DFT results

According to DFT (r2SCAN), intermetallic HfAg5 (space group P4/mmm) (under biaxial strain of +1% in the (001) plane) (remark: doubtful) has an energy relative to the unstrained cell of 1.161 meV/atom. According to DFT (r2SCAN), NaRhS2 (space group P-3m1) (-1% uniaxial strain along [11-20]) has an energy relative to the unstrained cell of 0.734 meV/atom and a uniaxial stress, positive in tension of -1.330 GPa. At the r2SCAN+rVV10 level, tin magnesium selenide (SnMgSe2) (space group P6_3mc) (+1.6% uniaxial deformation along [1-100], cell otherwise fixed) shows an energy relative to the unstrained cell of 1.225 meV/atom and a uniaxial stress, positive in tension of 0.861 GPa. According to DFT-PBEsol, zirconium oxide (ZrO2) (space group Pca2_1) (under biaxial strain of +1% in the (010) plane) has an energy relative to the unstrained cell of 2.602 meV/atom and a mean in-plane stress, positive in tension of 3.653 GPa. According to PET-OMat-S (machine-learned potential), Ga2AlPSb2 (space group P3m1) (under biaxial strain of -1% in the (10-10) plane) has an energy relative to the unstrained cell of 1.885 meV/atom and a mean in-plane stress, positive in tension of -1.117 GPa. According to PET-OMat-S (machine-learned potential), wurtzite-stannite Cu2CdSiSe4 (+2.25% shear deformation between [100] and [001]) has an energy relative to the unstrained cell of 0.766 meV/atom and a shear stress of 0.482 GPa. At the EAM (force field) level, Mo (space group Im-3m) (under biaxial strain of +1.6% in the (111) plane) shows an energy relative to the unstrained cell of 10.63 meV/atom and a mean in-plane stress, positive in tension of 6.746 GPa. According to MS1, Ca3SeC3 (space group Cmmm) (+1% strain applied along the [010] axis) has an energy relative to the unstrained cell of 0.995 meV/atom and a uniaxial stress, positive in tension of 1.648 GPa. According to DFT-PBEsol, tantalum phosphide (TaP) (space group I4_1md) (-2.4% uniaxial deformation along [110], cell otherwise fixed) has an energy relative to the unstrained cell of 14.48 meV/atom and a uniaxial stress, positive in tension of -12.90 GPa. At the TM level, In2AlP2As (space group P3m1) (under biaxial strain of -4.5% in the (0001) plane) shows an energy relative to the unstrained cell of 47.74 meV/atom and a mean in-plane stress, positive in tension of -7.257 GPa. At the DFT-PBEsol level, ordered Ga0.5Al0.5P (space group P-4m2) (+1.5% strain applied along the [100] axis) shows an energy relative to the unstrained cell of 1.752 meV/atom and a uniaxial stress, positive in tension of 1.894 GPa. According to PET-OMAD-S (machine-learned potential), chalcopyrite AgTlSe2 ((100) plane strained biaxially by -2.25%, remaining dimensions unchanged) has an energy relative to the unstrained cell of 9.706 meV/atom and a mean in-plane stress, positive in tension of -2.552 GPa. According to DFT (LDA), powellite (CaMoO4) (under biaxial strain of +1% in the (110) plane) has an energy relative to the unstrained cell of 1.014 meV/atom and a mean in-plane stress, positive in tension of 1.348 GPa. According to DFT (LDA), AlGa3P2Sb2 (space group C2) (under biaxial strain of -3% in the (100) plane) has an energy relative to the unstrained cell of 16.04 meV/atom and a mean in-plane stress, positive in tension of -3.785 GPa. According to MACE-MPA-0 (machine-learned potential), Ga2SbS4 (space group I4/m) (under biaxial strain of +0.8% in the (001) plane) has an energy relative to the unstrained cell of 0.295 meV/atom and a mean in-plane stress, positive in tension of 0.223 GPa. At the r2SCAN+SOC level, AlIn3P3Sb (space group Pm) (-2.4% uniaxial strain along [100]) shows an energy relative to the unstrained cell of 2.783 meV/atom and a uniaxial stress, positive in tension of -1.367 GPa. According to DFT (r2SCAN), Na2SnTeO6 (space group R3) (-1% strain applied along the [0001] axis) has an energy relative to the unstrained cell of 0.352 meV/atom and a uniaxial stress, positive in tension of -0.880 GPa. According to SevenNet-0 (machine-learned potential), calcium gold copper phosphide (Ca2AuCuP2) (space group P-6m2) (under biaxial strain of -0.5% in the (10-10) plane) has an energy relative to the unstrained cell of 0.269 meV/atom and a mean in-plane stress, positive in tension of -0.428 GPa. According to PET-MAD-S 1.6 (machine-learned potential), intermetallic Zr2Mo3Ir (space group R-3m) (+3% shear deformation between [11-20] and [1-100]) has an energy relative to the unstrained cell of 3.135 meV/atom and a shear stress of 1.919 GPa. At the DFT (r2SCAN) level, Cu2InGaSe2S2 (space group Fmm2) (-2.25% strain applied along the [010] axis) shows an energy relative to the unstrained cell of 3.313 meV/atom and a uniaxial stress, positive in tension of -2.202 GPa. At the DFT (r2SCAN) level, K2Li2SeTe (space group P4mm) (-1.2% strain applied along the [110] axis) shows an energy relative to the unstrained cell of 0.522 meV/atom and a uniaxial stress, positive in tension of -0.520 GPa. At the DFT-PBEsol level, ordered MgAs0.5P3.5 (space group P1) (under biaxial strain of +2% in the (001) plane) shows an energy relative to the unstrained cell of 5.162 meV/atom and a mean in-plane stress, positive in tension of 2.045 GPa. According to DFT (r2SCAN), zinc-blende CdTe (space group F-43m) (+2.25% shear strain between [001] and [110]) has an energy relative to the unstrained cell of 1.106 meV/atom and a shear stress of 0.446 GPa. According to MACE-MPA-0 (machine-learned potential), palladium silicide (Pd3Si2) (space group R-3m) (under biaxial strain of -1.2% in the (0001) plane) has an energy relative to the unstrained cell of 1.718 meV/atom and a mean in-plane stress, positive in tension of -1.555 GPa.